Calculated properties

Calculations on ordered Hg₀.₈₇₅Zn₀.₁₂₅Se₀.₃₇₅Te₀.₆₂₅ in R3m, rhombohedral (ε_biax = +2.25% in the (0001) plane, all other strains zero) with DFT-PBEsol yield an energy relative to the unstrained cell of 9.686 meV/atom and a mean in-plane stress, positive in tension of 2.103 GPa.

Calculations on YAlO₃ in R32, rhombohedral (under biaxial strain of +2% in the (0001) plane) with DFT-r2SCAN yield an energy relative to the unstrained cell of 9.785 meV/atom and a mean in-plane stress, positive in tension of 7.047 GPa.